Computed values

optB86b-vdW predicts that a neutral Au vacancy in PdAu2Zn2 [R-3m] (35-atom cell) has a density of states within about 0.4 eV of the Fermi energy of 0.256 states/eV per atom.

PET-OMat-S (machine-learned potential) gives Bi incorporated on the W sublattice (Bi_W) (next to 1 S and 5 Se) in TaW3S3Se5 [P1] (site fraction 1/6) (remark: doubtful: it includes the strain energy of another functional's geometry) a substitution energy of 4.75 eV.

DFT-r2SCAN gives Sb incorporated on the As sublattice (Sb_As) (next to 1 Al, 1 Ga and 2 In) in InGaAlAs3 [C2] (site fraction 1/18) a theoretical widest DOS gap near the Fermi level EF of 0.926 eV and a theoretical E_LUMO − E_HOMO of 0.926 eV.

DFT-r2SCAN gives a neutral vacancy on the Al sublattice (V_Al) (8-fold site) in NbNi2Al3 [P4/mmm] (24 atoms/cell) a density of states within about 0.4 eV of the Fermi energy of 0.492 states/eV per atom.

rev-vdW-DF2 predicts that a (100) slab of LaIrAl3 (≈9 Å thick, Al → Ga substitution at the outermost Al sites) (remark: doubtful) has a density of states within about 0.2 eV of the Fermi energy of 0.594 states/eV per atom.

DFT (LDA) gives neutral antisite Sc on the Zn sublattice (Sc_Zn) in ScZn2Ga [P4/mmm] (32 atoms/cell) a density of states within about 0.4 eV of the Fermi energy of 0.575 states/eV per atom.

DFT-r2SCAN gives Nb6Zn7 [R-3m] a density of states within about 0.4 eV of the Fermi energy of 0.608 states/eV per atom.

DFT-HSE06 gives TiVInC [P63mc] a density of states within about 0.2 eV of the Fermi energy of 0.387 states/eV per atom.

mBJ predicts that In substituting for Sr in rock-salt SrO [Fm-3m] (1 in 16) (remark: doubtful) has a M_tot per cell of 1 μ_B and a maximum local spin moment of 0.449 μ_B.

r2SCAN+D3(BJ) gives Sc8Se6TeS5 [P2/m] (remark: doubtful) a me* of 0.69 m0.

DFT-PBEsol gives Y6AuAg5 [P2/m] a density of states within about 0.4 eV of the Fermi energy of 0.759 states/eV per atom.

DFT-HSE06 gives Al substituting for Sn in Cd2SnSiO6 [R3] (1 in 4) a theoretical widest DOS gap near the Fermi level EF of 3.099 eV, a theoretical E_LUMO − E_HOMO of 0.000 eV, a M_tot per cell of 1 μ_B and a maximum local spin moment of 0.108 μ_B.

OFR2 predicts that La4BiAs2Te [P2/m] has a density of states within about 0.4 eV of the Fermi energy of 0.347 states/eV per atom.

DFT-r2SCAN predicts that GdPd2Ga2Si [Cmmm] has a V/N of 17.0 Å³ per atom.

DFT-PBEsol gives Sb incorporated on the Nb sublattice (Sb_Nb) in Na2NbF6 [P42/mnm] (site fraction 1/4) a density of states within about 0.4 eV of the Fermi energy of 0.687 states/eV per atom.

r2SCAN+rVV10 predicts that Ba3NiRu2Ir3Sb5As [P1] (remark: doubtful: it includes the strain energy of another functional's geometry) has a formation energy of -0.57 eV atom⁻¹.